Calculated properties

PET-MAD-S 1.6 (machine-learned potential) predicts that SrPbHfTiO6 (Pmm2) (-2.4% uniaxial strain parallel to [100]) has an energy relative to the unstrained cell of 5.527 meV/atom and a uniaxial stress, positive in tension of -5.500 GPa.